Simulation summary

We ran PET-OMat-S (machine-learned potential) on S4 Se1 Sr6 Te1 (C2/m) (under 1.5 GPa) and found that its atomic volume is 29.1 Å³ per atom. When LiBaPb3B3N6 (R-3m) is calculated with PET-MAD-S 1.6 (machine-learned potential), the bulk modulus K is 78 GPa. We ran rVV10 on B1 Cl5 Ge1 H3 N1 Si1 (P2_1/m) (under 2 GPa) and found that its harmonic average of the effective mass of holes over crystal directions is 2.022 m₀. When Cs3 O4 Ta1 (Imm2) is calculated with hybrid DFT (HSE06), the effective mass of electrons is 0.51 m₀. When Au3 C6 Ir1 K1 N6 (P312) is calculated with DFT (LDA) (remark: doubtful: it includes the strain energy of another functional's geometry), the formation enthalpy is 0.28 eV atom⁻¹. When Y2PdZn (P4/mmm) is calculated with AM05, the calculated VBM–CBM gap is 0.00 eV. When As3 La6 P2 Sb1 (Cm) is calculated with DFT (r2SCAN), the mass per unit volume is 5.720 g cm⁻³, the mean nearest-neighbour distance is 3.075 angstrom, the cell parameter a is 22.86 angstrom, the b is 4.391 angstrom, the c lattice constant is 7.616 angstrom and the β (conventional cell) is 109.4 deg. When Co2Ge (dicobalt germanide) (P-62m) is calculated with hybrid DFT (HSE06) (remark: doubtful: the cell isn't fully relaxed), the net magnetization is 1.11 μB per atom. We ran hybrid DFT (HSE06) on Cu1 Ga1 Te4 Zn2 (I-42m) and found that its calculated VBM–CBM gap is 1.68 eV. When InCoS2 (R-3m) is calculated with sX-LDA, the calculated VBM–CBM gap is 0.00 eV. We ran PBEsol+DMFT on orthorhombic SrCuO2 (-3.6% strain applied along the [001] axis) and found that its maximum long-time d-shell magnetic moment in the paramagnetic phase is 0.792 μ_B and its maximum instantaneous local moment of a d shell is 0.921 μ_B. When Mg1 S3 Se2 Zn4 (Imm2) is calculated with WC, the effective mass of electrons is 0.15 m₀.